{"formula": "Ca2Pt7AlAs3", "sg": "I-4m2", "case": "(116) surface", "xc": "RPBE", "remark": "on (116), next to As, Ca and Pt", "barrier to splitting adsorbed O2 in RPBE [eV]": 0.473}
{"formula": "Pd6B", "sg": "C2/c", "case": "(101)-oriented surface", "xc": "RPBE", "remark": "on (101), next to Pd", "barrier to splitting adsorbed O2 in RPBE [eV]": 0.25, "energy of O2's fragments side by side in RPBE [eV]": -1.28}
{"formula": "Pd3B", "sg": "Pnma", "case": "(010)-oriented surface", "xc": "RPBE", "remark": "on (010), next to B and Pd", "barrier to splitting adsorbed O2 in RPBE [eV]": 0.03, "energy of O2's fragments side by side in RPBE [eV]": -2.68}
{"formula": "YPdGe", "sg": "Imm2", "case": "(031)-oriented surface", "xc": "RPBE", "remark": "on the Y3PdGe2 side of (031), next to Y", "barrier to splitting adsorbed O2 in RPBE [eV]": 0.092}
{"formula": "Pd16B3", "sg": "C2/c", "case": "(001) surface", "xc": "RPBE", "remark": "on the Pd8B side of (001), next to Pd", "barrier to splitting adsorbed O2 in RPBE [eV]": 0.233, "energy of O2's fragments side by side in RPBE [eV]": -1.24}
{"formula": "Cu8As", "sg": "Cmcm", "case": "(010) surface", "xc": "RPBE", "remark": "on the Cu side of (010), next to Cu", "barrier to splitting adsorbed O2 in RPBE [eV]": 0.13, "energy of O2's fragments side by side in RPBE [eV]": -2.72}